| formula | space group | case | measured | functional | calculated band gap [eV] |
|---|---|---|---|---|---|
| ScHfN | P-6m2, no. 187 | - | - | DFT (LDA) | 0.00 |
| YAgO2 | P63/mmc | - | - | mBJ | 3.15 |
| L21 Ni2CuSn | - | -2% biaxial strain in the (111) plane | - | HSEsol | 0.00 |
| ordered In0.2Ga0.8N | Cm, no. 8 | at 6 GPa | In0.2Ga0.8N (alloy, P63mc): band gap = 2.4 eV (film, 298 K, n-type, corrected for Fermi energy using interpolated electron mass, resonant Raman scattering) | DFT-PBEsol | 1.17 |
| Cd3AsCl3 | Pm, no. 6 | - | - | DFT (LDA) | 0.65 |
| Li2PbPH | Cmcm, no. 63 | - | - | HSEsol | 0.00 |
| In3VO7 | R3m, no. 160 | +1% biaxial strain in the (0001) plane | - | DFT (LDA) | 2.35 |
| Zr2PdCu3Al2 | P3m1, no. 156 | - | - | DFT-HSE06 | 0.00 |
| MoPt2 | Immm, no. 71 | at 8 GPa | - | AM05 | 0.00 |
| Ga2Al5N4Bi3 | R3m, no. 160 | - | - | HSE12s+SOC | 0.00 |
| Rb2MgCl2Br2 | I4/mmm, no. 139 | - | - | DD-r2SCANH | 7.51 |
| C2ZnN2Se2 | C2/m, no. 12 | at 0.5 GPa | - | r2SCAN+D3(BJ) | 1.50 |
| Ni3AuSn2Sb | Cm | +3% biaxial strain in the (001) plane | - | DFT-r2SCAN | 0.00 |
| TaSn3Se8 | P-3m1, no. 164 | - | - | DFT-HSE06 | 0.00 |
| SrSn2Se3 | Immm, no. 71 | -1.2% uniaxial strain along [010] | - | DFT-HSE06 | 0.99 |
| ZrFeRu4 | F-43m, no. 216 | - | - | PBEsol+DMFT | 0.00 |